Formula	Case	Functional	Remark	Arrhenius activation energy at 250 °C, relative to the adsorbed state [eV]	log k (base 10, k in s⁻¹) for the surface reaction from the adsorbed state at 250 °C	Decadic logarithm of the reverse reaction rate constant, k in s⁻¹, at 250 °C	log10 of the reaction probability per impingement at T = 250 °C
amorphous SiO₂ with 4.1×10¹⁴ OH/cm²	reaction O-H* + Hf(NO3)4 → O-Hf(NO3)3* + HNO3, 1.45 nm² cell, gas at 10 Pa	transition-state theory on optB88-vdW//r2SCAN+rVV10	r2SCAN+rVV10 missed its lab check on sticking probabilities; one patch of a glass that a learned potential made; the slab has a lower form	1.21	2.9	8.1	-2.4